| Crystal | System | Functional | Remark | C_Q(¹⁷O) [MHz] |
|---|---|---|---|---|
| amorphous InGaZnO4 of low density (5.24 g/cm³) | O atom (bonded to 1 Ga and 3 Zn; 3.36 Å from the defect) at an O vacancy (charge 0; the missing O was bonded to 1 In, 1 Ga and 1 Zn; nearest metals Zn at 1.7 Å, In at 1.7 Å, Ga at 2.8 Å, In at 3.1 Å and Ga at 3.3 Å) | HSE06 on r2SCAN geometries | such values missed their lab check; a learned potential made the glass | 1.02 |